When Ni5Co3Si8 (Pm, #6) (uniaxially strained by +1% along [001]) is calculated with PBE, the largest Co–ligand distance in the first coordination shell is 2.749 angstrom and the average transverse strain is -0.392 %.
When SiBr3 (C2/m) (+2.25% shear strain between [100] and [010]) is calculated with r2SCAN+D3(BJ), the minimum optical phonon frequency ω_min at the Γ point (imaginary modes negative) is 21.20 cm^-1.
We ran PBEsol on a sheet of PtS2 and found that its minimum optical phonon frequency ω_min at the Γ point (imaginary modes negative) is 298.3 cm^-1.
When GaPtMg2 (F-43m, #216) (lattice parameters set to Li2PtGa values) is calculated with PBE, the average nearest-neighbor distance ⟨dNN⟩ is 2.637 angstrom and the ⟨d⟩ from the Mg site to its 8 NNs is 2.637 angstrom.